DFT results

formula & space group & system & functional & remark & ionization potential [eV] \\
\hline
(110)-oriented Sc$_4$GeO$_8$ surface & No. 12 & 8.9 Å thick film & GGA-PBEsol & - & 5.48 \\
(100)-oriented ordered GaAs$_{0.6}$Sb$_{0.4}$ surface & No. 119 & 6.2 Å thick film & HSE & - & 5.05 \\
(010)-oriented GeSi$_5$ surface & No. 13 & hydrogen-terminated film, 10.9 Å thick & r²SCAN & doubtful: the cell's symmetry or starting geometry may have kept it from a lower structure & 5.08 \\
(11$\bar{2}$0)-oriented Cs$_4$RbCuSb$_2$ surface & No. 166 & 12.7 Å thick film & r²SCAN+rVV10 & - & 2.07 \\
CsTl2NbTe4 & I-42m & (100) surface, 12.3 Å film & HSE & - & 5.51 \\
Cd2SnSiAs4 & I-4 & (100) surface, 12.0 Å film & HSE & - & 5.05 \\
Al2Si2O7 & P21/c & (010) surface, 9.3 Å film & HSE & - & 8.98 \\
(010)-oriented InGaTe$_3$ surface & No. 9 & 6.4 Å thick film & GGA-PBEsol & - & 5.14 \\
Y$_2$S$_3$ (yttrium sesquisulfide) & No. 62 & (010) face, 3.8 Å thick film & r²SCAN & - & 6.74 \\
MgSnN$_2$ (magnesium tin nitride) & No. 122 & (110) face, 8.5 Å thick film & LDA & - & 5.41 \\
Ga2S3 & Cm & (010) surface, 7.3 Å film & GGA-PBEsol & doubtful: the cells may differ in a second way, such as a distortion that only some of them made, so their differences needn't come from the stated change & 6.31 \\
CoAlF₆ (cobalt aluminum fluoride) & R3̄, rhombohedral & (101̄0) surface plane, 4.3 Å film & r²SCAN+rVV10 & doubtful: the cells may differ in a second way, such as a distortion that only some of them made, so their differences needn't come from the stated change & 9.41 \\
(100)-oriented YVO$_3$ surface & No. 62 & 11.2 Å thick film & HSE & - & 4.83 \\
ordered Sn$_{0.8}$Ge$_{0.2}$Se$_2$ & No. 12 & two-dimensional crystal, 1-layer-thick film & r²SCAN+D3(BJ)-ATM & - & 6.22 \\
(11$\bar{2}$0)-oriented InBiSe$_2$ surface & No. 160 & 6.3 Å thick film & optB86b-vdW & - & 4.71 \\
RbHS (rubidium hydrogen sulfide) & No. 160 & (11$\bar{2}$0) face, 7.7 Å thick film & GGA-PBEsol & - & 4.58 \\